Ni2Ag4Ti2B in I4/mmm, #139; HISS; DOS near EF (about ±0.2 eV): 0.321 states/eV per atom; degree of spin polarisation around EF: 20.28 %; largest atomic spin magnetic moment: 1.686 Bohr magnetons
CuNiRuTa in I-4m2, #119; HSE06; DOS near EF (about ±0.2 eV): 0.388 states/eV per atom; Fermi-surface average of vF: 5.871 10⁵ m/s
In2La3 in Immm, #71; rev-vdW-DF2; DOS near EF (about ±0.2 eV): 0.955 states/eV per atom
VWB2 in Amm2, at 10 GPa; PBEsol; DOS near EF (about ±0.2 eV): 0.422 states/eV per atom; Fermi-surface average of vF: 4.965 10⁵ m/s
PdNiSn in P4/nmm; r2SCAN-L; DOS near EF (about ±0.2 eV): 0.273 states/eV per atom
AlZn2Ta in P4/mmm, #123; r2SCAN+SOC; DOS near EF (about ±0.2 eV): 0.214 states/eV per atom
SrNbO3 in P4/mbm; HISS; DOS near EF (about ±0.2 eV): 0.214 states/eV per atom
Ni2YGeAs in I4mm, #107; LDA; DOS near EF (about ±0.2 eV): 0.438 states/eV per atom
Ta3Ru in Pm-3n; HISS; DOS near EF (about ±0.2 eV): 0.537 states/eV per atom
Au4Al3Ca in P4/mmm, #123, on the lattice of CaMg3Au4; BEEF-vdW; DOS near EF (about ±0.2 eV): 0.394 states/eV per atom
Hf2AgGa in Fm-3m; PBEsol+SOC; DOS near EF (about ±0.2 eV): 0.448 states/eV per atom; Fermi-surface average of vF: 2.237 10⁵ m/s
TaTi2Mo3Al2 in C2; optB88-vdW; DOS near EF (about ±0.2 eV): 1.158 states/eV per atom
Ag3NiAl4 in P4/mmm; r²SCAN; DOS near EF (about ±0.2 eV): 0.295 states/eV per atom
HfTi2Cu3 in P-3m1; PBEsol; DOS near EF (about ±0.2 eV): 0.929 states/eV per atom; degree of spin polarisation around EF: 14.88 %; Voigt–Reuss–Hill shear modulus: 32.78 GPa; isotropic Young's modulus in the Voigt–Reuss–Hill (VRH) scheme: 91.22 GPa; C11: 190.8 GPa; C12: 102.5 GPa
CuRu2Sc3 in P4/mmm, #123; r²SCAN; DOS near EF (about ±0.2 eV): 0.547 states/eV per atom; directionally averaged bare plasma frequency: 4.876 eV; basal-plane Drude plasma energy ħω_p: 4.621 eV; c-axis Drude plasma frequency: 5.349 eV; orientation-averaged ρλ product: 12.16 10⁻¹⁶ Ω m²; basal-plane ρλ: 12.38 10⁻¹⁶ Ω m²
Al2NiPtCo2 in P4mm, #99; AM05; DOS near EF (about ±0.2 eV): 0.804 states/eV per atom; degree of spin polarisation around EF: -42.10 %; largest atomic spin magnetic moment: 1.429 Bohr magnetons
PdBr4 in I41md; LDA; DOS near EF (about ±0.2 eV): 0.938 states/eV per atom
Ti2TaVC4 in P2/m; PBEsol; DOS near EF (about ±0.2 eV): 0.363 states/eV per atom; Voigt–Reuss–Hill shear modulus: 217.1 GPa; isotropic Young's modulus in the Voigt–Reuss–Hill (VRH) scheme: 524.0 GPa; ν_VRH: 0.207; longitudinal sound velocity vl (polycrystalline): 8.633 km/s; polycrystalline transverse sound velocity: 5.248 km/s
ZnInNb4C2 in P-6m2, #187; HISS; DOS near EF (about ±0.2 eV): 0.318 states/eV per atom
W2Ti2C3 in C2/m, #12; HSE06; DOS near EF (about ±0.2 eV): 0.263 states/eV per atom
C49 TiSi2, +2% biaxial strain in the (100) plane, other dimensions held; AM05; DOS near EF (about ±0.2 eV): 0.272 states/eV per atom; elastic strain energy: 10.89 meV atom⁻¹; mean biaxial stress (tension positive): 6.138 GPa
CSi5 in P3m1; r²SCAN; DOS near EF (about ±0.2 eV): 0.069 states/eV per atom
Ge2Sn4SiC in Amm2, #38; PBEsol; DOS near EF (about ±0.2 eV): 0.212 states/eV per atom
LaScNiCu in Amm2; r²SCAN; DOS near EF (about ±0.2 eV): 0.767 states/eV per atom; directionally averaged bare plasma frequency: 3.516 eV; orientation-averaged ρλ product: 15.12 10⁻¹⁶ Ω m²
Co2CaSi2 in I4/mmm, #139, on the lattice of CaAg2Si2; HSEsol; DOS near EF (about ±0.2 eV): 0.361 states/eV per atom; degree of spin polarisation around EF: 2.72 %; largest atomic spin magnetic moment: 1.003 Bohr magnetons
Zr2C in P-3m1, #164; HSE06; DOS near EF (about ±0.2 eV): 0.415 states/eV per atom; Fermi-surface average of vF: 4.302 10⁵ m/s
W3Ta in Cmcm, #63; vdW-DF-cx; DOS near EF (about ±0.2 eV): 0.369 states/eV per atom
Rh3PtGa2 in P2/m, +3% biaxial strain in the (001) plane; r²SCAN; DOS near EF (about ±0.2 eV): 0.703 states/eV per atom; elastic strain energy: 25.41 meV atom⁻¹; mean biaxial stress (tension positive): 8.955 GPa
NbSr2O4 in I4/mmm, #139, +2% uniaxial strain along [110], other dimensions held; HSE06; DOS near EF (about ±0.2 eV): 0.284 states/eV per atom; elastic strain energy: 3.586 meV atom⁻¹; tension-positive uniaxial stress: 3.854 GPa
IrGd in P63/mmc, #194; PBEsol; DOS near EF (about ±0.2 eV): 0.759 states/eV per atom; Fermi-surface average of vF: 3.633 10⁵ m/s; degree of spin polarisation around EF: 21.39 %; Voigt–Reuss–Hill shear modulus: 32.42 GPa; isotropic Young's modulus in the Voigt–Reuss–Hill (VRH) scheme: 88.63 GPa; C11: 139.5 GPa
W3Nb in Immm, #71, at 4 GPa; HSE06; DOS near EF (about ±0.2 eV): 0.302 states/eV per atom; Fermi-surface average of vF: 9.161 10⁵ m/s
Cu7Al in Fm-3m, on the lattice of Rh7Al; SCAN; DOS near EF (about ±0.2 eV): 0.263 states/eV per atom